{"compound": "CoPd8", "space_group": "I4/mmm", "method": "PBEsol", "min. optical phonon freq. at Γ (imag. as negative) [cm-1]": 113.9}
{"compound": "Te2Zr", "space_group": "R-3m", "method": "r2SCAN+D3(BJ)", "min. optical phonon freq. at Γ (imag. as negative) [cm-1]": 19.72}
{"compound": "SrPbTi2SnO8", "space_group": "Cm", "method": "MACE-MPA-0 (machine-learned potential)", "min. optical phonon freq. at Γ (imag. as negative) [cm-1]": 20.98}
{"compound": "CaH6LuNa", "space_group": "P-6", "method": "PBEsol", "min. optical phonon freq. at Γ (imag. as negative) [cm-1]": 46.60, "average high-frequency dielectric constant": 4.761, "static refractive index n(0) averaged over directions": 2.182, "optical birefringence (extraordinary minus ordinary)": 0.024}
{"compound": "N4TiVZr2", "space_group": "P3m1", "method": "PBEsol", "min. optical phonon freq. at Γ (imag. as negative) [cm-1]": 122.7, "ab-plane electron-phonon resistivity at 300 K [micro-ohm cm]": 108.2, "ρph(300 K) along c [micro-ohm cm]": 27.57, "electron-phonon mass enhancement parameter λ": 0.623, "electronic mean free path ℓ at 300 K [nm]": 2.743}
{"compound": "AlH6NaSr", "space_group": "F-43m", "system": "+1.5% shear strain between [001] and [110]", "method": "r2SCAN+D4", "min. optical phonon freq. at Γ (imag. as negative) [cm-1]": 83.95, "average high-frequency dielectric constant": 3.590, "static refractive index n(0) averaged over directions": 1.895}
{"compound": "Mg2STe4Zn3", "space_group": "R3m", "system": "+1% biaxial strain in the (11-20) plane", "method": "PBEsol", "min. optical phonon freq. at Γ (imag. as negative) [cm-1]": 28.85}
{"compound": "Ba2BiNbO6", "space_group": "R-3", "system": "-2% biaxial strain in the (0001) plane", "method": "PBEsol", "min. optical phonon freq. at Γ (imag. as negative) [cm-1]": -66.38, "average high-frequency dielectric constant": 6.029, "static refractive index n(0) averaged over directions": 2.455, "optical birefringence (extraordinary minus ordinary)": -0.007}
{"compound": "As3Cd2CsMg2", "space_group": "P4mm", "method": "PBEsol", "min. optical phonon freq. at Γ (imag. as negative) [cm-1]": 40.28}
{"compound": "NbO4Sb", "space_group": "Cmc21", "system": "+1.6% biaxial strain in the (001) plane", "method": "PET-MAD-S 1.6+D3(BJ) (machine-learned potential)", "min. optical phonon freq. at Γ (imag. as negative) [cm-1]": 34.07}
{"compound": "chalcopyrite CdGeP2", "space_group": "I-42d", "system": "-0.5% biaxial strain in the (001) plane", "method": "PBEsol", "min. optical phonon freq. at Γ (imag. as negative) [cm-1]": 59.78}
{"compound": "AlN3Y2", "space_group": "Immm", "method": "r2SCAN", "min. optical phonon freq. at Γ (imag. as negative) [cm-1]": -297.5, "average high-frequency dielectric constant": 7.707, "static refractive index n(0) averaged over directions": 2.776}
{"compound": "Ba2O7Sb2", "space_group": "Imma", "system": "on the lattice of Sr2Sb2O7", "method": "HSE06", "min. optical phonon freq. at Γ (imag. as negative) [cm-1]": 54.06}
{"compound": "MgSe3Ti", "space_group": "R-3", "method": "PBEsol", "min. optical phonon freq. at Γ (imag. as negative) [cm-1]": 64.04}
{"compound": "Al3Cu2Nb", "space_group": "P4/mmm", "method": "PBEsol", "min. optical phonon freq. at Γ (imag. as negative) [cm-1]": 106.5}
{"compound": "CdPb2Se4Sn", "space_group": "R3m", "method": "MACE-MPA-0 (machine-learned potential)", "min. optical phonon freq. at Γ (imag. as negative) [cm-1]": 37.76}